formula	system	theory	remark	QTAIM charge of the reacting Ru atom at the transition state [e]	QTAIM charge of the reacting C atom at the transition state [e]	QTAIM charge of the reacting H atom at the transition state [e]
bare Ru(0001) surface	reaction HfCp(NMe2)3 → C11H22HfN3* + H* (by C-H scission; HfCp(NMe2)3 = (cyclopentadienyl)tris(dimethylamido)hafnium) at a full inhibitor layer of ethanol (bound by EtOH → C2H5O* + ½ H2; 5.7 per nm²), A = 1.57 nm² per cell	r²SCAN+rVV10	an unconfirmed saddle; the inhibitors move aside, over an unknown barrier	0.06	0.39	-0.18